DFT results

Crystal, Symmetry, System, Method, Result, observed
orthorhombic PdNiGe₂, "Pmc2₁, no. 26", -, DFT (r2SCAN), lattice constant a 3.502 Å; lattice constant b 6.071 Å; lattice constant c 5.535 Å; density 8.759 g/cm³; mean distance to the nearest neighbour 2.396 Å; shortest distance between two atoms 2.370 Å, -
trigonal In₂GaP₃, "P3m1, no. 156", "Si_P center (site 5 of 6), 4.17% Si-doped", DFT (r2SCAN), lattice constant a 4.071 Å; lattice constant c 20.05 Å; mean distance from the doped site to its 4 nearest neighbours 2.471 Å; change in volume per atom 0.255 %, -
orthorhombic CsHClF, "Ima2, no. 46", "O_Cl center, site fraction 1/8", DFT-PBEsol, lattice constant a 8.415 Å; lattice constant b 6.874 Å; lattice constant c 6.637 Å; mean distance from the doped site to its nearest neighbour 1.029 Å; change in volume per atom -1.238 %, -
FeSi-type RuSi, "P2₁3, no. 198", -, DFT (r2SCAN), lattice constant a 4.710 Å, "a = 4.7 Å (cubic, T^4)"